Simulation summary

a regular In-O bond near the interface of amorphous Al2O3 on amorphous In3GaZn2O8, 3.3 Å into the amorphous In3GaZn2O8 from interface 2, total charge 0, reaction: In-O + H2 → In-H + H-O
functional: RPBE
remark: one path at one site in one model; the bonds that change differ from those named; an end point may not be fully relaxed; the path dips below its end; not checked against measurements
relative energy of the final state (zero: separated neutral site and H2 gas molecule): 1.12 eV

Ta(SH)2(g) dissociating to Ta(SH)(g) and SH(g)
functional: PBE0-D3(BJ)//ωB97X-D3(BJ)
remark: not checked against measurements; a ground state's spin is unsure
ΔE_diss(0 K): 3.99 eV

Pca2_1 ZrO2:Ca with 3.12% Ca on the cation sublattice and 1.56% compensating plus 3.12% uncompensated V_O on the O sublattice, unstressed, disorder represented by a single Zr31CaO61 quasirandom cell
functional: PBEsol
remark: not checked against measurements
mean strain-clamped static permittivity, electronic plus ionic: 27.3
direction-averaged optical permittivity: 5.96
low-frequency dielectric constant along [100], the long axis, at constant strain: 22.8
clamped static relative permittivity along b: 28.2
clamped static relative permittivity along the polar axis c: 30.8

Ga-doped tetragonal (P42/nmc) ZrO2 with Ga on 12.5% of cation sites and compensating vacancies on 3.12% of O sites, polar-phase (001) in-plane lattice, ε∥ = 0%, this phase in its lowest-energy epitaxial orientation, single quasirandom Zr28Ga4O62 supercell
functional: PBEsol
remark: not checked against measurements; the tetragonal cell is distorted, and is tetragonal only on average
direction-averaged optical permittivity: 5.35

Ti2N (P42/mnm), Au migration by the vacancy mechanism, on Ti's site, paired with a vacancy of Ti
functional: optB86b-vdW on r2SCAN geometries
remark: the same calculation in r2SCAN missed its lab check
extrinsic diffusion activation energy (fixed vacancy concentration): 0.80 eV

formation of the CoO(OH)⁺/OH⁻ ion pair in electron collisions with free CoO(OH)2 molecules
functional: r2SCAN-D4//ωB97X-D3(BJ)
remark: not checked against measurements; a ground state's spin is unsure
thermochemical threshold Eth(0 K): 11.50 eV

CpH adsorbed on bare NiSi(010), in the setting Pnma, whose b is the shortest axis, molecularly adsorbed at 0.89 per nm²
functional: rev-vdW-DF2
remark: the thin slab distorts; the surface is metastable, as it has a lower form
min. d(C–Si), adsorbate C to surface Si: 1.92 angstrom

surface reaction CCHCO(ads) → CHC(ads) + CO(ads) on CH3C-covered Ir(111) (4.8 CH3C per nm²), slab cell with a surface area of 1.03 nm²
functional: rev-vdW-DF2
remark: not checked against measurements
reaction energy at infinite separation of the adsorbed species: -0.01 eV

clean W(110) surface, reaction OctSH → C8H17S* + H* (OctSH = 1-octanethiol), in-plane cell area 1.48 nm²
functional: r2SCAN+rVV10
remark: crowded by its periodic images
S–H separation at the saddle point for the bond that breaks: 1.43 angstrom
lower bound on the imaginary frequency of the transition state: 72 cm-1

α-aluminum oxide (#167), silicon atom occupying an oxygen lattice site, q = +4, Si displaced from the lattice site on relaxation, similar to a vacancy–interstitial complex
functional: PBEsol
smallest eigenvalue of the on-site force-constant matrix of Si: 6.2 eV/Å²
middle eigenvalue of the on-site force-constant matrix of Si: 29.7 eV/Å²
largest eigenvalue of the on-site force-constant matrix of Si: 35.0 eV/Å²

orthorhombic palladium monosilicide, r²SCAN meta-GGA geometry, axes labelled c, a, b from longest to shortest
functional: PBEsol
G/A (ballistic) across (001): 0.460 ×10¹⁵ S/m²
G/A (ballistic) across (100): 0.601 ×10¹⁵ S/m²
G/A (ballistic) across (010): 0.497 ×10¹⁵ S/m²
G/A (ballistic) across (110): 0.544 ×10¹⁵ S/m²
G/A (ballistic) across (101): 0.574 ×10¹⁵ S/m²
G/A (ballistic) across (011): 0.501 ×10¹⁵ S/m²

NEt3 adsorbed on TiN(111), with a full layer of O in the places of the next N, and H on one O in three, coverage 1.08 per nm², intact
functional: r2SCAN+rVV10
remark: an idealized termination; at best metastable, as a reacted form is lower in r2SCAN+rVV10
d_min(H_ads···Ti_surf), nonbonded: 3.00 angstrom
largest change in C-C bond length on adsorption: 0.015 angstrom
maximum change in C–H bond length upon adsorption: -0.014 angstrom

antipolar orthorhombic (Pbca) HfO2 with Si on 6.25% of the cation sites and uncompensated vacancies on 3.12% of the O sites, stress-free, one quasi-random Hf30Si2O62 cell
functional: HSE06 on r2SCAN+rVV10 geometries
remark: not checked against measurements
calculated bandgap (counting any defect levels): 2.28 eV

trigonal tellurium, interstitial nitrogen
functional: r2SCAN+rVV10 with HSE06 band edges
remark: an unsure finite-size correction; a lower state may be missing; spin-orbit coupling matters here, and is left out; a charge may not be stable; this method missed its lab check
trap level Et − Ev (0/+1): 0.13 eV
trap depth Ec − Et (0/+1): 0.49 eV
trap level Et − Ev (-1/0): 0.22 eV
trap depth Ec − Et (-1/0): 0.39 eV

H interstitial (H_i) near the interface, m-HfO2(001) on a-SiO2, on the a-SiO2 side, 0.9 Å from interface 1, bonds: 1 O at charge +1, 1 Si at charge -1
functional: HSE06
remark: one site in one model; the H stays a proton, with its electrons on the stack's own atoms
integrated spin density in charge state 0: 1 μB
nearest-neighbor distance of the H atom, to O, charge state 0: 0.996 angstrom
IAO partial charge on H (charge state 0): 0.29 e
Hirshfeld spin population of the most spin-polarized atom, Si, charge state 0: 0.46 μB

amorphous InGaZnO_x (In/Ga/Zn molar ratio 5/1/3), O atom (bonded to 1 In, 1 Ga and 2 Zn; 2.78 Å from the defect) at an O vacancy (charge 0; the missing O was bonded to 2 In, 1 Ga and 1 Zn; nearest metals Ga at 1.7 Å, Zn at 1.7 Å, In at 2.5 Å, In at 3.0 Å and Ga at 3.5 Å)
functional: r2SCAN
remark: not checked against measurements; a learned potential made the glass; with the core hole its sign may differ
initial-state O 1s core-level binding energy shift relative to the O average in the defect-free film: -0.39 eV
initial-state O 1s core-level shift (CLS) from the same atom's binding energy in the pristine structure: -0.17 eV

an O vacancy with added F near the interface of amorphous HfO2 on amorphous InGaZn4O7, 1.8 Å into the amorphous InGaZn4O7 from interface 1
functional: HSE06
remark: one site in one model; shallow levels aren't counted
stable charge state q for any EF in the a-InGaZn4O7 gap: 1 e

the reaction Ru(EtCp)2* → Ru(EtCp)* + (EtCp)* on Ru(0001) precovered with 5.0 O per nm², 1.59 nm² cell
functional: RPBE//rev-vdW-DF2
remark: a lower path, on which other bonds change too, may exist; the path may rise further; any barrier to entering the layer is left out; only an estimate, as no saddle converged
transition-state energy referenced to the vapor-phase reactant: 2.83 eV

*Ta(NH2)Br → *Ta(HBr)(NH) on ε-TaN(10-11) (N-terminated)
functional: rev-vdW-DF2
remark: this method puts whole depositions too far uphill
reaction energy at infinite separation of the adsorbed species: 2.13 eV

Ru_i in amorphous Hf2Si2O5N2, ensemble mean over amorphous models, lowest-energy site in each
functional: PBEsol on r2SCAN geometries
remark: not checked against measurements; a learned potential made the glass
trap level Et − Ev (0/+1): 1.27 eV
trap level Et − Ev (-1/0): 2.25 eV

Mo_i in amorphous HfAl2O5, charge state +5, EF at midgap, averaged over the lowest-energy site of each cell
functional: r2SCAN+rVV10 on r2SCAN geometries
remark: not checked against measurements; a learned potential made the glass
formation energy in the Mo-rich limit (bulk Mo reference): 3.24 eV
solution energy relative to a free Mo atom: -2.74 eV

the asymmetric 48.2° grain boundary (5 -7 1)/(-1 -1 1) (Σ15) in L12 Zr3Al
functional: r2SCAN
remark: not checked against measurements
interfacial energy of the grain boundary: 0.86 J m⁻²

single Cl atom adsorbed on monolayer MoS2
functional: rev-vdW-DF2
remark: the same calculation in r2SCAN+rVV10 missed its lab check on barriers
lowest hopping diffusion barrier: 0.231 eV

bilayer of α-In2Se3-type Ga2Se3 (fourfold side down) in AbBcA BcCaB stacking, sites labeled bottom to top, uppercase for anions and lowercase for cations
functional: rev-vdW-DF2 with spin-orbit coupling
remark: not checked against measurements; rough, as the gap is nearly or fully closed
VBM with respect to the top-side vacuum level (at 0.29 of the way from Γ to M): -6.162 eV
share of the VBM partial charge density in layer 1 from the bottom: 0.00 %
share of the VBM partial charge density in layer 2 from the bottom: 100 %
CBM energy at the Γ point referenced to the top-surface vacuum level: -6.116 eV
wavefunction weight on layer 1 from the bottom at the conduction band edge Ec: 87 %
wavefunction weight on layer 2 from the bottom at the conduction band edge Ec: 13 %

S substituting for Al at the Σ3 (112)[1-10] symmetric tilt grain boundary in CsCl-type RhAl, one solute atom per 0.87 nm²
functional: r2SCAN
remark: not checked against measurements
minimum segregation energy over all sites, relative to a substitutional site in bulk RhAl (negative if bound): -1.37 eV

*CO2 → *CO + *O on Mo(110) predosed with oxygen to 6.2 atoms nm⁻², slab cell with a surface area of 1.12 nm²
functional: optB88-vdW//rev-vdW-DF2
remark: the same calculation in rev-vdW-DF2 missed its lab check on clean surfaces' barriers; the layer rearranges into a higher form than its reference, and a lower one may exist; any barrier to entering the layer is left out
transition-state energy referenced to the vapor-phase reactant: -0.60 eV

monoclinic ZrO2 (P21/c), F on O's site, charge +1, at a 3-fold site of O, C1 symmetry
functional: HSE06 at r2SCAN's lattice
⟨d(F–Zr)⟩ over 2 Zr neighbors of the defect F: 2.185 angstrom

amorphous sp²-bonded BN, reaction B-N + H2 → B-H + H-N of one molecule with one B-N bond, at one 1.48 Å bond picked for a low transition state, with the attacked B bonded to 3 N, and the leaving N to 3 B at angles of 102° and 143° to the bond
functional: rev-vdW-DF2 on r2SCAN+rVV10 geometries
remark: not checked against measurements; the glass is a bond-switching model
insertion energy of the intact molecule from the gas phase to a site beside the bond in the empty glass: -0.19 eV

IGZO (#10), interstitial hydrogen adjacent to an indium-site vacancy, Ga and Zn ordered in rows, charge -1, spin 1/2, on the In site with 6 O at a mean 2.19 Å, about Cs symmetry, nucleus: Ga with 5 O at 1.87 to 2.17 Å, 4.8 Å from the atom with the most spin, mean of 2 alike
functional: DD-PBE0 on HSE06 geometries
⁶⁹Ga quadrupole coupling constant: 8.69 MHz
Voronoi spin population of the atom: 0.000 electrons

AlN(0001) with 3/4 ML of F (1 ML = one per top-layer Al atom), surface F atom (bonded to Al; level with the surface's top heavy atom; one of 3 alike)
functional: r2SCAN ΔSCF on r2SCAN+rVV10 geometries
remark: its lab check passed, but had no case like this; the slab has an unscreened polarization field
vacuum-referenced F 1s core-level binding energy calibrated against one experimental peak: 690.78 eV

the gas-phase protolysis Nb((CH3)3CN)(N(CH3)2)3 + HCOOH → Nb((CH3)3CN)(N(CH3)2)2(HCOO) + HN(CH3)2
functional: PBE0-D3(BJ)//ωB97X-D3(BJ)
remark: the same calculation in ωB97M-V missed its lab check on transition metals' reaction enthalpies
H(products) − H(reactants) at 298 K: -79.7 kJ/mol

gaseous [Nb(OMe)5]2
functional: PBE0-D3(BJ)
shortest Nb-O bond in the coordination sphere of the central atom: 1.886 angstrom
maximum Nb-O distance between the central atom and its ligands: 2.158 angstrom
IAO atomic charge at the Nb center: 1.80 e
Bader partial charge on the Nb centre: 2.91 e
intramolecular distance between the two central atoms: 3.482 angstrom